Within r2SCAN+rVV10, silver cluster containing 4 atoms, supported on rhodium(111) (unreacted on the surface) (remark: this method missed its lab check; the slab's magnetism may be an artefact) is found to have an E(heaped or upright) − E(flat-lying) of 0.90 eV.
the Al_4 cluster on a 1T-HfS2 monolayer (unreacted on the surface) was studied in r2SCAN+rVV10 (remark: this method missed its lab check; the flat form isn't level), where its E(heaped or upright) − E(flat-lying) equals -0.14 eV.
Within rev-vdW-DF2, a 4-atom Rh cluster on clean h-La2O3(0001) (unreacted on the surface) (remark: the same calculation in r2SCAN+rVV10 missed its lab check) is found to have an E(heaped or upright) − E(flat-lying) of -0.80 eV.
Mn_2 on β-Si3N4(10-10) (4.5 NH2 nm⁻² and 4.5 NH nm⁻²) (unreacted on the surface) was studied in GGA-PBEsol (remark: the same calculation in r2SCAN+rVV10 missed its lab check; may include a change of the surface itself), where its E(heaped or upright) − E(flat-lying) equals 0.30 eV.
the GaAs(110)-supported Sn_4 cluster (bare support) (unreacted on the surface) was studied in HSE06+D3(BJ)//r2SCAN+rVV10 (remark: the same calculation in r2SCAN+rVV10 missed its lab check; the flat form isn't level), where its E(heaped or upright) − E(flat-lying) equals 0.22 eV.
Within r2SCAN+rVV10, Mo4 cluster adsorbed on the clean (-111) surface of monoclinic ZrO2 (unreacted on the surface) (remark: this method missed its lab check) is found to have an E(heaped or upright) − E(flat-lying) of 0.17 eV.
Within GGA-PBEsol, the Mg_2 cluster on α-cristobalite SiO2(101) (2.4 OSiMe3/nm², 2.4 OH/nm²) (unreacted on the surface) (remark: the same calculation in r2SCAN+rVV10 missed its lab check; an atom lies within the surface) is found to have an E(heaped or upright) − E(flat-lying) of -0.03 eV.
Within rev-vdW-DF2, a 3-atom magnesium nucleus on the surface of monolayer MoTe2 (unreacted on the surface) (remark: the same calculation in r2SCAN+rVV10 missed its lab check; the program warned about an electronic state) is found to have an E(heaped or upright) − E(flat-lying) of 0.90 eV.
manganese cluster containing 6 atoms, supported on iridium(111) (unreacted on the surface) was studied in RPBE (remark: the same calculation in r2SCAN+rVV10 missed its lab check; the heaped form may be barely stable, or a saddle), where its E(heaped or upright) − E(flat-lying) equals 1.17 eV.
Within r2SCAN+rVV10, Cu_2 on θ-TaN(0001) terminated by 1 ML NH at the next N sites (unreacted on the surface) (remark: this method missed its lab check; the program warned about an electronic state; the slab's magnetism may be an artefact; an idealized termination) is found to have an E(heaped or upright) − E(flat-lying) of 0.17 eV.
4-atom Fe cluster on a free-standing MoS2 monolayer with 1/16 of the top-layer S atoms removed (unreacted on the surface) was studied in rev-vdW-DF2 (remark: the same calculation in r2SCAN+rVV10 missed its lab check; rests on an intact structure that is metastable against reacting with the surface; the flat form isn't level), where its E(heaped or upright) − E(flat-lying) equals -0.53 eV.
Re6 cluster adsorbed on the clean (-111) surface of monoclinic HfO2 (unreacted on the surface) was studied in r2SCAN+rVV10 (remark: this method missed its lab check; the flat form isn't level), where its E(heaped or upright) − E(flat-lying) equals -1.77 eV.
Within GGA-PBEsol, Sb_5 adsorbed on pristine rutile TiO2(110) (unreacted on the surface) (remark: the same calculation in r2SCAN+rVV10 missed its lab check; depends on the slab's thickness) is found to have an E(heaped or upright) − E(flat-lying) of -0.91 eV.
antimony cluster containing 4 atoms, supported on cobalt(0001) (unreacted on the surface) was studied in RPBE (remark: the same calculation in r2SCAN+rVV10 missed its lab check; a larger cell may hold a lower, longer shape), where its E(heaped or upright) − E(flat-lying) equals 2.35 eV.
Within r2SCAN+rVV10, a 3-atom Zn cluster on Ti(0001) (unreacted with the surface) (remark: this method missed its lab check; the slab's magnetism may be an artefact) is found to have an E(heaped or upright) − E(flat-lying) of 1.17 eV.
Within GGA-PBEsol, the RuO2(110)-supported In_5 cluster (bare support) (unreacted on the surface) (remark: the same calculation in r2SCAN+rVV10 missed its lab check; the slab's magnetism may be an artefact) is found to have an E(heaped or upright) − E(flat-lying) of 0.59 eV.
Within GGA-PBEsol, a 6-atom Sb cluster on bare ZrN(100) (unreacted with the surface) (remark: the same calculation in r2SCAN+rVV10 missed its lab check; the flat form isn't level) is found to have an E(heaped or upright) − E(flat-lying) of 0.25 eV.
Within r2SCAN+rVV10, a 3-atom Mg cluster on 4H-SiC(0001), with one H on each top Si atom (unreacted with the surface) (remark: this method missed its lab check) is found to have an E(heaped or upright) − E(flat-lying) of 0.18 eV.
a Zn cluster of 4 atoms on the Si(111) surface, each top Si site bearing a single CH3 (unreacted on the surface) was studied in HSE06+D3(BJ)//r2SCAN+rVV10 (remark: the same calculation in r2SCAN+rVV10 missed its lab check), where its E(heaped or upright) − E(flat-lying) equals -0.32 eV.